Formula, Symmetry, Case, Theory, Remark, Result
Fe3Ge, Fm-3m, "Ni substituting for Ge, 1 in 8", optB88-vdW, -, DOS near EF (about ±0.4 eV) 0.996 states/eV per atom; degree of spin polarisation around EF -24.71 %; total spin moment ms of the cell 46.89 μB; maximum local spin moment 2.476 μB
GaPtZr, P-62c, "hafnium incorporated on the zirconium sublattice, 1 out of 12", r²SCAN+SOC, -, DOS near EF (about ±0.4 eV) 0.333 states/eV per atom
Cu2Al5, R-3m, -, r²SCAN+rVV10, -, DOS near EF (about ±0.4 eV) 0.327 states/eV per atom
CoRh₃, P6₃/mmc, "neutral rhodium vacancy, 24 atoms per supercell", r2SCAN meta-GGA, -, DOS near EF (about ±0.4 eV) 1.023 states/eV per atom; degree of spin polarisation around EF -13.37 %; total spin moment ms of the cell 23.43 μB; maximum local spin moment 2.308 μB
AgLaMg, P-62m, "nickel incorporated on the silver sublattice (6-fold site), 1 out of 9", SG4, -, DOS near EF (about ±0.4 eV) 0.986 states/eV per atom
AgBiCu₄, F-43m, "nickel incorporated on the copper sublattice, 1 out of 16", optB88-vdW, -, DOS near EF (about ±0.4 eV) 0.339 states/eV per atom
CoFeMn₁₄, P4/mmm, "neutral manganese vacancy (site 4 of 5), 32 atoms per supercell", r2SCAN meta-GGA, doubtful: the cell may not be fully relaxed, DOS near EF (about ±0.4 eV) 0.783 states/eV per atom; degree of spin polarisation around EF -47.87 %; total spin moment ms of the cell 108.2 μB; maximum local spin moment 3.749 μB
Cr₃MnRuV₃, Pmmm, -, AM05, -, DOS near EF (about ±0.4 eV) 0.780 states/eV per atom